Relaxed structures from a DFT study of the reaction Al(CH3)2Cl* → Al(CH3)2* + Cl* on Al-terminated θ-CuAl2(001) precovered with 2.2 hfac per nm²

They can include metastable forms and reference structures, such as a clean host or a free molecule. Learned potentials proposed many of the starting structures, and made any amorphous part.

A slab (Al80C20Cu30F24H4O8), relaxed in rev-vdW-DF2 with the first 60 atoms held:
166
Lattice="13.5152 0 0 0 13.5152 0 0 0 27.5" pbc="T T F"
Al 2.275 0.068 6
Al 5.474 0.428 6
Al 13.447 2.275 6
Al 3.131 2.635 6
Al 7.681 2.771 6
Al 10.88 3.131 6
Al 5.338 4.978 6
Al 8.537 5.338 6
Al 13.087 5.474 6
Al 2.771 5.834 6
Al 10.744 7.681 6
Al 0.428 8.041 6
Al 4.978 8.177 6
Al 8.177 8.537 6
Al 2.635 10.384 6
Al 5.834 10.744 6
Al 10.384 10.88 6
Al 0.068 11.24 6
Al 8.041 13.087 6
Al 11.24 13.447 6
Cu 0 0 7.218
Cu 9.461 1.352 7.218
Cu 5.406 2.703 7.218
Cu 1.352 4.055 7.218
Cu 10.812 5.406 7.218
Cu 6.758 6.758 7.218
Cu 2.703 8.109 7.218
Cu 12.164 9.461 7.218
Cu 8.109 10.812 7.218
Cu 4.055 12.164 7.218
Al 3.987 0.924 8.435
Al 7.186 1.284 8.435
Al 11.736 1.419 8.435
Al 1.419 1.779 8.435
Al 9.393 3.627 8.435
Al 12.591 3.987 8.435
Al 3.627 4.122 8.435
Al 6.826 4.482 8.435
Al 1.284 6.33 8.435
Al 4.482 6.69 8.435
Al 9.033 6.826 8.435
Al 12.232 7.186 8.435
Al 6.69 9.033 8.435
Al 9.889 9.393 8.435
Al 0.924 9.529 8.435
Al 4.122 9.889 8.435
Al 12.096 11.736 8.435
Al 1.779 12.096 8.435
Al 6.33 12.232 8.435
Al 9.529 12.591 8.435
Cu 0 0 9.653
Cu 9.461 1.352 9.653
Cu 5.406 2.703 9.653
Cu 1.352 4.055 9.653
Cu 10.812 5.406 9.653
Cu 6.758 6.758 9.653
Cu 2.703 8.109 9.653
Cu 12.164 9.461 9.653
Cu 8.109 10.812 9.653
Cu 4.055 12.164 9.653
Al 0.408 7.982 10.713
Al 3.148 2.603 10.804
Al 10.982 3.12 10.764
Al 8.501 5.305 10.81
Al 13.104 5.456 10.824
Al 2.816 5.816 10.783
Al 4.98 8.2 10.815
Al 10.339 10.873 10.773
Al 0.151 11.235 10.795
Al 7.961 13.132 10.769
Al 11.207 13.402 10.76
Al 2.298 0.061 10.859
Al 5.411 0.455 10.864
Al 13.51 2.255 10.875
Al 7.647 2.745 10.929
Al 5.383 4.958 10.917
Al 10.655 7.711 10.852
Al 2.693 10.379 10.919
Al 5.804 10.731 10.853
Al 8.112 8.569 11.005
Cu 9.479 1.415 12.119
Cu 1.366 4.008 12.057
Cu 10.848 5.416 12.144
Cu 2.602 8.105 12.094
Cu 12.114 9.524 12.1
Cu 8.021 10.854 12.114
Cu 4.059 12.122 12.13
Cu 0.025 13.511 12.131
Cu 5.44 2.706 12.223
Cu 6.746 6.769 12.203
Al 11.759 1.5 12.956
Al 9.331 3.724 12.961
Al 12.35 7.272 12.97
Al 0.846 9.562 13.002
Al 11.937 11.843 12.958
Al 3.583 4.164 13.11
Al 4.372 6.758 13.104
Al 9.056 6.854 13.129
Al 6.346 12.466 13.076
Al 9.372 12.691 13.118
Al 3.882 0.956 13.226
Al 1.326 6.224 13.189
Al 12.731 4.357 13.316
Al 6.492 9.157 13.301
Al 1.878 12.448 13.337
Al 1.341 1.865 13.352
Al 3.902 9.789 13.437
Al 9.959 9.964 13.358
Al 7.305 1.405 13.503
Al 6.485 4.703 13.542
O 12.425 2.759 14.201
O 1.457 10.882 14.233
O 8.064 3.974 14.314
O 0.154 5.211 14.69
O 2.8 13.296 14.735
O 9.753 9.091 14.846
C 0.041 2.22 15.006
F 11.892 7.434 15.005
C 9.481 7.711 15.015
O 6.906 9.169 15.021
F 11.997 0.393 15.124
C 7.789 2.729 15.1
O 5.542 4.739 15.075
C 2.566 10.303 15.052
F 10.173 2.707 15.223
F 1.057 8.464 15.223
C 10.682 7.123 15.73
C 12.963 1.09 15.849
C 0.593 4.542 15.8
F 10.657 5.782 15.837
C 3.329 12.589 15.774
C 9.031 2.451 15.937
C 8.309 7.447 15.901
C 7.187 8.193 15.881
C 3.265 11.262 15.923
C 0.589 3.211 15.952
C 5.734 3.827 16.044
C 1.823 9.359 15.978
F 4.876 0.794 16.133
C 6.697 2.896 16.075
F 0.37 0.192 16.235
F 4.955 7.503 16.227
F 9.074 1.158 16.333
F 2.246 6.112 16.331
F 3.463 3.474 16.503
H 8.383 6.644 16.636
C 1.147 5.475 16.837
F 2.63 8.658 16.769
F 0.92 9.997 16.761
H 3.773 10.817 16.781
C 4.007 13.464 16.78
H 6.711 2.197 16.91
H 1.018 2.809 16.871
F 10.92 7.635 16.939
C 6.075 7.956 16.875
F 12.318 1.507 16.961
F 9.137 3.216 17.049
C 4.654 3.838 17.093
F 0.25 6.443 17.161
F 3.121 0.735 17.438
F 5.712 9.112 17.495
F 4.467 5.051 17.64
F 4.716 12.781 17.695
F 6.388 7.06 17.827
F 1.506 4.856 17.974
F 4.883 2.966 18.098
